First-principles data

[optB88-vdW//rev-vdW-DF2] MoO(OH)Br2(ads) → MoOBr2(ads) + OH(ads) on Mo/Si-terminated t-MoSi2(110) (remark: the same calculation in rev-vdW-DF2 missed its lab check): intrinsic activation energy of the surface step, from the adsorbed reactant = 0.68 eV
[optB88-vdW//rev-vdW-DF2] the reaction CH2C(O)CHC(O)O* → CHC(O)CHC(O)O* + H* on Rh(100) (remark: the same calculation in rev-vdW-DF2 missed its lab check): intrinsic activation energy of the surface step, from the adsorbed reactant = 0.88 eV